Within WC, chlorine incorporated on the boron sublattice in AlB2-type ScB2 (1 in 16) is found to have a density of states N(E) averaged over approximately EF ± 0.4 eV of 0.252 states/eV per atom.
Within r2SCAN meta-GGA, the (11-20) surface of Pb2SnSTe2 (space group P-3m1) (4.4 Å film) is found to have an ionization potential of 4.7 eV.